First-principles data

Compound, Space group, Case, Functional, Remark, Result
rutile SnO₂, "P4₂/mnm, no. 136", "point defect W(Sn), charge +1, spin 1/2, about D2h symmetry, nucleus: O with 3 Sn at 2.05 to 2.06 Å, 4.98 Å from the atom with the most spin, mean of 4 alike", HSE06, "sensitive to the k-mesh; rough, as it's sensitive to the k-mesh", ¹⁷O isotropic hyperfine coupling constant -0.79 MHz; uniaxial hyperfine constant b of the oxygen-17 nucleus (A∥ = a + 2b) -0.55 MHz
IrO₂, "P4₂/mnm, no. 136", point defect Mn(Ir), PBEsol on r2SCAN geometries, not checked against measurements, solution energy of Mn relative to bulk Mn and bulk Ir -2.41 eV
"(0001) surface of GaN, hydrogen-terminated away from the reaction site", -, "reaction GeH4(g) + NH2* → NH(GeH3)* + H2(g) (exchange with a surface group; the two bonds swap partners) at a surface Ga atom, H on three top atoms in four, a neighbouring Ga bears H, 1.05 nm² cell", rev-vdW-DF2//r2SCAN+rVV10, not checked against measurements; the surface rearranged as it relaxed, "energy of adsorption before reaction, with negative values for bound states -0.52 eV; reaction energy from separated reactants to separated products 0.02 eV; ΔE_rxn from the separated reactants to the adsorbed products, prior to desorption -0.16 eV; E_des (product) 0.18 eV"
IrH(PF3)4 adsorbed on Ir(111) precovered with 1.9 PF3 per nm², -, 1.61 nm² cell, r2SCAN+rVV10//rev-vdW-DF2, "the same calculation in rev-vdW-DF2 missed its lab check on clean surfaces; an adsorbed state may be short-lived; only a state on top of the layer, and a chemisorbed one may have been missed", E_ads (negative if bound) -1.07 eV
reaction Ru(Me-amd)2(CO)2* → Ru(Me-amd)2(CO)* + CO* on Ru(10-15) precovered with 5.9 CO per nm², -, "1.69 nm² cell, Me-amd: N,N'-dimethylacetamidinate", rev-vdW-DF2, the saddle has no imaginary mode on a rigid slab, length of the breaking Ru-C bond in the transition state 2.83 angstrom; net charge on the adsorbate at the saddle point (Bader partitioning) -0.69 e; change in forward activation energy on including zero-point energy -0.03 eV
clean W(100) surface, -, "one impact of a neutral 25 eV He atom, incident along the normal, on a line that passes 1.16 Å from W at the top and 1.63 Å from W at the top, slab at 0 K, at the moment of the greatest force on the projectile", r²SCAN, "not checked against measurements; one trajectory, not a mean", PE vs. resting slab + distant projectile 22.20 eV
polar orthorhombic (Pca21) Hf0.75Zr0.25O2 with La on 6.25% of the cation sites and compensating vacancies on 1.56% of the O sites, -, "stress-free, one quasi-random Hf23Zr7La2O63 cell, uniform polarization reversal with the polar and spacer layers swapping roles", LDA, not checked against measurements, "polarization switching barrier 56.8 meV per formula unit; relative energy of the reversed state (initial state = 0, dopants not redistributed) 31.4 meV per formula unit; spontaneous polarisation along c, taken as half the switched charge 49.5 μC/cm²"
"initially bare Mo(100), then modified (added F: 5.1 per nm²)", -, "recoil ejection of F from the surface, kick along the outward normal to the F atom, which has 2 F-Mo bonds to the surface and is outermost, 0.79 nm² cell at 0 K", r2SCAN molecular dynamics, this method missed its lab check on differences between elements' cohesive energies; the fragment may still share charge with the slab where its flight was stopped; r2SCAN probably overstates the slab's magnetism, threshold recoil energy Eth 5.83 eV; threshold recoil energy divided by the unrelaxed removal energy 1.02
"a 3-atom Cu cluster on θ-TaN(0001), with a full layer of NH in the places of the next N", -, lowest flat-lying form, PBEsol, an idealized termination, "shortest adsorbate–N(surface) distance 1.93 angstrom; total Bader charge of the cluster 1.27 e; metal–support adhesion energy of the whole cluster, with the free cluster held in its adsorbed shape (positive if bound) 2.23 eV"
the aqueous cleavage of the Si-Ge bond of SiH2(GeH3)-GeH3 (a cluster model of SiGe) by F⁻ with NH4⁺, -, "3 further explicit waters, etchant at 1 mol/L, its parts already together, associative path", ωB97M-V/SMD//B3LYP-D4, this method missed its lab check; ωB97M-V's barriers for Ge and SiGe are far above those from measured etch rates, "Gibbs energy of activation at 25 °C taken as the largest increase from the reactants or any preceding minimum 86.1 kJ/mol; log10 k (Eyring, per bond, k in s⁻¹, 25 °C, 1 M preassociated etchant) -2.3"
NbN, P-6m2, "O trapped at a vacancy of N, O next to 6 Nb and 2 N, including the vacancy's formation, O taken from H2O with release of H2, removed N referred to the pure element", PBEsol on rescaled r2SCAN geometries, not checked against measurements, heat of solution without zero-point correction 1.57 eV; ZPE-corrected solution energy (ZPE from r2SCAN) 1.35 eV
a-GaZnO (Ga:Zn = 1:5), -, "O atom (bonded to 3 Zn; 3.07 Å from the defect) at an O vacancy with one H 2.5 Å away (charge -1; as H on metal; the missing O was bonded to 1 Ga and 3 Zn; the metals nearest to the vacant site are Ga at 1.6 Å, Zn at 1.6 Å, Zn at 1.7 Å, Zn at 2.5 Å and Ga at 3.2 Å)", r²SCAN, "not checked against measurements; a learned potential made the glass; metals trap two of the electrons, and in HSE06 such forms are almost never as stable as charge +1; without the cell's charged background, about 0.2 eV higher per unit of positive charge; with the core hole its sign may differ", "initial-state O 1s core-level binding energy shift relative to the O average in the defect-free film -0.46 eV; O 1s binding energy shift in the initial-state approximation, relative to the same atom without the defect -0.27 eV"
bare Rh(111), -, "ordered monolayer of the phosphonic acid C2H7O3P (R-PO(OH)2 → RPO3H* + ½ H2, R = ethyl), 4.6 molecules per nm², 2 per cell", BEEF-vdW on rev-vdW-DF2 geometries, this kind of calculation missed its lab check; such changes were mostly too negative, ΔWF upon coating -2.17 eV
a-Al₂O₃/a-InGaZn₄O₇ stack, -, O atom (bonded to 1 H at 0.96 Å and 3 In at 2.20 to 2.40 Å; bonded to the added H; 2.5 Å into the amorphous InGaZn4O7 from the interface) at interstitial H (charge +1; 2.1 Å into the amorphous InGaZn4O7 from the interface) in a stack, PBEsol ΔSCF on HSE06 geometries, atoms' shifts narrowly missed their lab check; one small model of the interface, "change in the same atom's O 1s binding energy on introducing the defect 2.47 eV; O 1s ΔBE, initial-state part (with defect minus without, same atom) 1.63 eV; ΔEB^final(O 1s), screening term only, vs. the same atom without the defect 0.84 eV"
amorphous In-Ga-Zn oxide (In:Ga:Zn = 5:1:3), -, "In atom (neighbours O at 2.07, 2.10, 2.12, 2.15 and 2.29 Å; nearest metal In at 3.21 Å; 3.31 Å from the defect) at an O vacancy with one H 2.4 Å away (charge 0; as H on metal; the missing O was bonded to 2 In, 1 Ga and 1 Zn; the metals nearest to the vacant site are In at 2.0 Å, In at 2.0 Å, In at 2.6 Å, In at 3.3 Å and Ga at 3.5 Å)", HSE06 on r2SCAN geometries, not checked against measurements; a learned potential made the glass; the structure isn't a minimum in HSE06; it may ionize in a larger cell; this method's Ga and In couplings were 30 to 70% too small in two measured radicals; the isotropic part lacks core polarization; this form is never the stable one in HSE06, a_iso(¹¹⁵In) 163 MHz; principal ¹¹⁵In hyperfine coupling constant of least magnitude 161 MHz; intermediate-magnitude principal value of the ¹¹⁵In hyperfine tensor 162 MHz; strongest principal hyperfine coupling to the indium-115 nucleus 167 MHz
Si(001)/SiO₂/Hf₀.₅Zr₀.₅O₂ stack, -, Zr atom (bonded to 6 O at 2.04 to 2.32 Å; 2.3 Å from the defect's centre; 3.0 Å into the amorphous Hf0.5Zr0.5O2 from the SiO2/Hf0.5Zr0.5O2 interface nearest the channel's lower face) at an O vacancy (charge 0; 2.8 Å into the amorphous Hf0.5Zr0.5O2 from the SiO2/Hf0.5Zr0.5O2 interface nearest the channel's lower face) in a stack, PBEsol ΔSCF on HSE06 geometries, atoms' shifts narrowly missed their lab check; one small model of the interface; a final state kept from drawing electrons into an empty level, "Zr 3d CLS vs. mean BE inside defect-free a-Hf₀.₅Zr₀.₅O₂ -0.59 eV; initial-state Zr 3d CLS vs. the mean line of the defect-free a-Hf₀.₅Zr₀.₅O₂ interior -0.08 eV; ΔBE(Zr 3d), final-state component, w.r.t. avg. BE inside defect-free a-Hf₀.₅Zr₀.₅O₂ -0.51 eV"
BN, F-43m, Br on N's site, DD-RSH-CAM, -, "nearest-neighbour Br–B distance, charge state -1 1.85 angstrom; magnitude of the Br displacement from its lattice site for defect charge -1 0.04 angstrom; nearest-neighbour Br–B distance, charge state -2 1.85 angstrom; magnitude of the Br displacement from its lattice site for defect charge -2 0.04 angstrom"
WSe₂, -, "recoiling Se atom, 2H polytype, bonded to 3 W, 150-atom cell at 0 K, at r2SCAN+rVV10's lattice, kicked about 3° off the line of one of its bonds, away from that neighbour, 98° from pointing at a bonded neighbour, 133° from the c axis, on a line that passes 2.3 Å from the Se atom 3.0 Å ahead, one trajectory after a recoil of 10.9 eV", PBEsol on r2SCAN geometries, not checked against measurements, "highest potential energy of any trajectory frame, referenced to the ideal crystal 8.81 eV"
amorphous In-Ga-Zn oxide (In:Ga:Zn = 1:1:4), -, "Zn atom (bonded to 4 O; 3.97 Å from the defect) at an O vacancy (charge 0; the missing O was bonded to 1 In and 2 Zn; nearest metals Zn at 1.6 Å, Zn at 1.7 Å, In at 1.8 Å, Zn at 2.8 Å and In at 3.0 Å)", LAK on r2SCAN geometries, "such values missed their lab check; a learned potential made the glass; the sign means little, as η is near 1", ⁶⁷Zn quadrupole coupling constant (C_Q) -12.6 MHz
SiH₂CH₃ adsorbed on the Ti-precovered Si-terminated C54-TiSi₂(111) surface (17.6 Ti/nm²), -, 1.36 nm² cell, r2SCAN+rVV10//rev-vdW-DF2, the same calculation in rev-vdW-DF2 missed its lab check on clean surfaces; may include the slab's own magnetism; the program warned about an electronic state; an adsorbed state may be short-lived, "energy of formation from CH₄(g), SiH₄(g) and H₂(g) -1.91 eV; change in E_ads with respect to the pristine surface (positive = less strongly bound) -1.61 eV"
"wet-etch step in which F⁻ cleaves the Si-O bond of Si(CF₃)(OH)₂-OSiH₃, a cluster representing a low-κ film or a silane monolayer, in aqueous solution", -, "3 further explicit waters, etchant at 1 mol/L, associative path", ωB97M-V/SMD//B3LYP-D4, this method missed its lab check, gas-phase electronic contribution to the activation free energy at 25 °C 46.4 kJ/mol; implicit-solvent correction to the activation free energy at 25 °C 37.6 kJ/mol; contribution of the zero-point energy change to the free energy of activation at 25 °C -4.7 kJ/mol; thermal enthalpy contribution to the Gibbs free energy of activation at 25 °C -3.9 kJ/mol; entropic contribution (−TΔS‡) to the Gibbs free energy of activation at 25 °C 6.8 kJ/mol
4H-SiC, P63mc, "As on Si's site next to Cl on C's site, on the hexagonal site of Si and the quasi-cubic site of C, net spin 1 μB at charge +3 and 0 μB at charge +2", DD-r2SCAN, "the pair isn't bound at some charges; such barriers missed their lab check, and real ones can be far lower", classical barrier for hole capture at charge state +2 (configuration-coordinate diagram) 0.12 eV; Marcus activation energy for hole capture by the defect in charge state +2 0.10 eV
amorphous Ga-Zn oxide (Ga:Zn = 5:1), -, "Zn atom (bonded to 5 O; 3.84 Å from the defect) at an O vacancy (charge 0; the missing O was bonded to 3 Ga; nearest metals Ga at 1.5 Å, Ga at 1.6 Å, Ga at 2.8 Å, Ga at 3.1 Å and Ga at 3.7 Å)", HSE06 on r2SCAN geometries, such values missed their lab check; a learned potential made the glass, ⁶⁷Zn quadrupole coupling constant (C_Q) -11.2 MHz
"H-covered Si(001)-2×1, strained by −3.0% in its plane", -, "neutral N atom on Si's site, 2.22 nm² cell", HSE06-D3(BJ)//r2SCAN+rVV10, r2SCAN+rVV10 missed its lab check, "segregation energy from the ninth atomic layer to the top atomic layer, with that site's H gone to the gas as ½ H2 (negative if favourable) -1.44 eV"
α-cristobalite SiO₂(101) with a single-silanol density of 4.9 nm⁻², -, "band of the O-H stretch of weakly hydrogen-bonded OH bonded to Si (the lower in wavenumber of 2 such; 2 modes per cell) at the reacting site before the step O-H* + HfBr4 → O-HfBr3* + HBr, 1.6 nm² cell", rev-vdW-DF2, not checked against measurements, IR intensity per cell with the field normal to the surface 34 km/mol
cubic SrTiO3 (Pm-3m) with W on 6.25% of the Ti sites (1.0×10²¹ cm⁻³), -, "periodic array of neutral dopants, at the undoped r2SCAN lattice, no spin-orbit coupling", TASK on r2SCAN geometries, the same calculation in HSE06 missed its lab check, calculated change in the gap between the host-like VBM and CBM on doping 0.086 eV
zinc-blende InP, F-43m, "Cd on In's site next to Cd on In's site, charge -1, spin 1/2, about C2v symmetry, nucleus: P with 4 In at 2.56 to 2.57 Å, 8.34 Å from the atom with the most spin, mean of 2 alike", r2SCAN on HSE06 geometries, probably depends on the cell's size; the isotropic part lacks core polarization, ³¹P Fermi contact hyperfine constant 13.6 MHz; dipolar ³¹P hyperfine coupling T (A∥ = A_iso + 2T) 10.2 MHz
β-Si₃N₄, "P6₃/m, no. 176", "point defect Tc(Si), charge +2, spin 1/2, about Cs symmetry, nucleus: Si with 4 N at 1.71 to 1.78 Å, 3.02 Å from the atom with the most spin, mean of 2 alike", PBEsol on HSE06 geometries, -, net unpaired spin inside the atomic Voronoi polyhedron 0.009 electrons
borophosphosilicate glass with a 3:2:14 molar ratio of boron to phosphorus to silicon (model composition Si₂₈B₆P₄O₇₅), -, "reaction Si-O + HCl → Si-Cl + H-O of one molecule with one Si-O bond, at one 1.61 Å bond picked for a low transition state, with the attacked Si bonded to 4 O, and the leaving O to 2 Si at an angle of 140° to the bond", r2SCAN+rVV10, the glass is a bond-switching model; the highest of 2 saddles; the attacked bond doesn't fully break, calculated transition-state band gap at Γ 4.92 eV
amorphous phase of In-Ga-Zn-O with 2:3:1 cation stoichiometry, -, "In atom (with a share of the trapped electrons; neighbours O at 2.11, 2.18 and 2.21 Å; nearest metal Ga at 2.63 Å; 3.56 Å from the defect) at interstitial H (charge -1; as a hydroxyl; nearest metals Zn at 2.3 Å, Zn at 2.4 Å, Ga at 2.5 Å, Ga at 2.6 Å and Zn at 2.7 Å)", r2SCAN ΔSCF, "not checked against measurements; a learned potential made the glass; metals trap two of the electrons, and in HSE06 such forms are almost never as stable as charge +1; without the cell's charged background, about 0.2 eV higher per unit of positive charge", "In 3d chemical shift in binding energy, referenced to the average of all In sites in the defect-free film -0.30 eV"
polar orthorhombic Hf₀.₅Zr₀.₅O₂ (space group Pca2_1) with 9.38% of the cations replaced by Al and 9.38% by V, -, "stress-free, one quasi-random Hf13Zr13Al3V3O64 cell, single domain, axis 1 the long one and 3 along the polarization as counted from fluorite", PBEsol, not checked against measurements, 31 component of the piezoelectric stress tensor e -1.85 C/m2; 32 component of the piezoelectric stress tensor e -1.20 C/m2; 15 component of the piezoelectric stress tensor e -0.43 C/m2; 24 component of the piezoelectric stress tensor e 0.60 C/m2
"third TS of the aqueous Si(OSiH₃)₃-OH + NH₃ reaction (Si-O bond-breaking pathway, cluster model of SiO₂)", -, "3 further explicit waters, etchant at 1 mol/L, associative path; at this point: H transfer", ωB97M-V/SMD//B3LYP-D4, -, Si-O Wiberg bond order (bond to the leaving group) 0.56; net atomic charge of the silicon centre from intrinsic atomic orbitals 1.82 e; IAO atomic charge on the departing O atom -0.77 e